When hexagonal Br2 H1 Sc1 (#194) is calculated with rev-vdW-DF2, the formation energy per atom is -1.56 eV/atom. We ran DFT (PBEsol) on orthorhombic In4 Ir1 (#69) and found that its formation energy per atom is -0.05 eV/atom. When cubic Fe3 Ge1 (#223) is calculated with HSE06 hybrid DFT, the formation energy per atom is -0.12 eV/atom. We ran r2SCAN meta-GGA on Al2AsP (P-6m2) (3 + 3 superlattice) and found that its formation energy per atom is -0.37 eV/atom. We ran HSE06 hybrid DFT on monoclinic ordered AgZn0.5Cd0.5In0.5Ga0.5 (#6) (2 + 2 superlattice) (remark: doubtful: the cells may differ in a second way, such as a distortion that only some of them made, so their differences needn't come from the stated change) and found that its formation energy per atom is 0.01 eV/atom. When triclinic ordered In0.25Al0.5Ga0.25As0.25P0.25Sb0.5 (#1) (2 + 2 superlattice) is calculated with PET-OMat-S (machine-learned potential), the formation energy per atom is -0.25 eV/atom. When Pd2Pt2CoNi (P21/m) (2 + 2 superlattice) is calculated with HSE06 hybrid DFT (remark: doubtful: it includes the strain energy of another functional's geometry), the formation energy per atom is -0.32 eV/atom. We ran SCAN+rVV10 on hexagonal Au2 Ti1 (#191) and found that its formation energy per atom is -0.51 eV/atom. When L10 TiIr is calculated with RPA@r²SCAN, the formation energy per atom is -0.88 eV/atom. When orthorhombic Au1 Ca1 Co1 Ge1 Si1 (#44) (3 + 3 superlattice) is calculated with PET-OMat-S (machine-learned potential), the formation energy per atom is -0.40 eV/atom. We ran r2SCAN meta-GGA on Pd4Ag2ZnHg (P4/mmm) (1 + 1 superlattice) and found that its formation energy per atom is -0.24 eV/atom. When tetragonal Cr1 Fe1 Ni8 (#83) (1 + 1 superlattice) is calculated with SCAN (remark: doubtful: it includes the strain energy of another functional's geometry), the formation energy per atom is -0.01 eV/atom.